Calculated properties

compound; space group; functional; permittivity at 633 nm (ε1); permittivity at 633 nm (ε2)
Co2VAl; No. 225; r2SCAN; 47; 31
ZrPdGa5; No. 123; r2SCAN; -0.81; 25
RhPt3Sb8; No. 148; r2SCAN; 19; 29
LaRhCuSn2; No. 11; r2SCAN; -2.4; 11
Sc2Rh2Ga3; No. 12; r2SCAN; -1.2; 14
Sc3Ni2PdSn3; No. 189; r2SCAN; 7.2; 26
Ta6WAl; No. 200; r2SCAN; -6.7; 26
Y4Ni3Al; Pmm2; r2SCAN; -6.1; 17
Y5Se7; No. 12; r2SCAN+rVV10; 5.7; 0.83
Zr4As3P; No. 164; r2SCAN; -1.5; 18
TiPt8; No. 139; r2SCAN; -8.0; 31
PaCuGe; No. 187; r2SCAN; -0.22; 28
Mg6PtAg; R-3m; r2SCAN; -9.4; 27
Ag7Au3In2; No. 65; r2SCAN; -20; 7.9
TaNbC; No. 156; r2SCAN; 5.8; 22
HoGa2; No. 191; r2SCAN; 5.5; 15